Calculations on Mn2O(PO4) (C2/c) with r2SCAN+U yield a largest atomic magnetic moment of 4.22 μB, a Js of 0.00 T and a lowest energy among non-FM spin configurations, referenced to FM of -32 meV per magnetic atom.
With GGA-PBEsol, we obtain for ScCoPd2 (P4/mmm) a ΔHf of -0.5 eV atom⁻¹.
With r2SCAN+U, we obtain for nickel dioxide (Pa-3) a largest atomic magnetic moment of 1.66 μB, a Js of 0.00 T and a lowest energy among non-FM spin configurations, referenced to FM of -16.1 meV per magnetic atom.
Calculations on CsAg2F6 (cesium silver fluoride) (I422) with r²SCAN yield a magnetization M of 0.0 Bohr magnetons per atom.
With GGA-PBEsol, we obtain for the (11-20) surface of Co3Ni4B3 (P63mc) a γ_surf of 2.8 J m⁻².
With r²SCAN, we obtain for PdB (palladium boride) (C2/m) a ΔHf of 0.0 eV atom⁻¹.
With r²SCAN, we obtain for RbKLiAlF6 (Pnma) a ΔHf of -3.5 eV atom⁻¹.
Calculations on CuNiFeKrS4 (P1) with r2SCAN+rVV10 yield an average volume per atom of 20 Å³ per atom.
Calculations on AlRuO4 (aluminum ruthenium oxide) (I41md) with r2SCAN+U yield a largest atomic magnetic moment of 1.53 μB, a Js of 0.00 T and a lowest energy among non-FM spin configurations, referenced to FM of -99 meV per magnetic atom.
Calculations on the (113) surface of Fe13Si2 (P-1) with r²SCAN yield a γ_surf of 2.4 J m⁻².
With r²SCAN, we obtain for the (210) surface of TaO2 (Fm-3m) a valence band maximum below the vacuum level of 4.1 eV.
With r2SCAN+rVV10, we obtain for PrB2O4Cl (P-1) a density of 4.16 g/cc and a decomposition energy (negative if stable) of 7 meV atom⁻¹.
With r²SCAN, we obtain for Sr2GeO3 (P63) a magnetization M of 0.0 Bohr magnetons per atom.
With r²SCAN, we obtain for AlHfVO6 (aluminum hafnium vanadium oxide) (P21/c) a density of 6.52 g/cc, a decomposition energy (negative if stable) of 30 meV atom⁻¹ and a crystal binding energy relative to isolated atoms of 6.66 eV atom⁻¹.
Calculations on the Fr-Sr-Ca-Bi compound Fr4Sr3CaBi4 (Pm) with r2SCAN+rVV10 yield a shear modulus G of 11.2 GPa and a Young's modulus of elasticity of 28.5 GPa.
With r²SCAN, we obtain for Sr2LaO3 (strontium lanthanum oxide) (I4/mmm) an average volume per atom of 17 Å³ per atom.